First-principles data

silicon (space group P222_1); HISS; calculated widest gap near the Fermi level: 1.668 eV; calculated gap between filled and empty levels: 1.668 eV [lab value: Si (phase not stated): band gap = 1.12 eV (indirect, intrinsic)]
CdHg2Zn2Te5 (space group Cm), neutral Hg vacancy (site 1 of 2), periodic cell with 30 atoms; mBEEF; calculated widest gap near the Fermi level: 0.485 eV; calculated gap between filled and empty levels: 0.000 eV
InGa3Al4P8 (space group P1), Pb-for-Ga substitution (site 2 of 3), 1 out of 6; DFT-PBEsol; calculated widest gap near the Fermi level: 0.683 eV; calculated gap between filled and empty levels: 0.000 eV
Rb2OsF2Br4 (space group C2/m), vanadium-for-Os substitution, 1 out of 4; DFT (r2SCAN); calculated widest gap near the Fermi level: 0.670 eV; calculated gap between filled and empty levels: 0.247 eV
Ga3PAsSb (space group Pm); hybrid DFT (HSE06); calculated widest gap near the Fermi level: 0.819 eV; calculated gap between filled and empty levels: 0.819 eV
Rb2KTlBr4 (space group P2/m), neutral Tl-on-K antisite, periodic cell with 32 atoms; DFT-PBEsol; calculated widest gap near the Fermi level: 3.464 eV; calculated gap between filled and empty levels: 3.464 eV
Sr5Se4Te (space group I4/m), As-for-Se substitution, 1 out of 16; DD-r2SCANH (remark: doubtful); calculated widest gap near the Fermi level: 1.755 eV
MgZrTa2O8 (space group P2), neutral H interstitial, periodic cell with 24 atoms; DFT-PBEsol; calculated widest gap near the Fermi level: 3.965 eV; calculated gap between filled and empty levels: 0.000 eV
Ga3AlP3As (space group Pmm2); hybrid DFT (HSE06); calculated widest gap near the Fermi level: 2.170 eV; calculated gap between filled and empty levels: 2.170 eV
nickel germanate (space group I4_1/amd), Si-for-Ge substitution, 1 out of 4; DFT-PBEsol; calculated widest gap near the Fermi level: 0.562 eV; calculated gap between filled and empty levels: 0.562 eV
Cd3ZnS3Se (space group Amm2), neutral S vacancy (next to 3 Cd and 1 Zn), periodic cell with 32 atoms; r2SCANh; calculated widest gap near the Fermi level: 2.412 eV; calculated gap between filled and empty levels: 2.412 eV
SnZrCl6 (space group R-3), Cu-for-Sn substitution, 1 out of 4; hybrid DFT (HSE06) (remark: doubtful: the cells may differ in a second way, such as a distortion that only some of them made, so their differences needn't come from the stated change); calculated widest gap near the Fermi level: 2.159 eV; calculated gap between filled and empty levels: 2.159 eV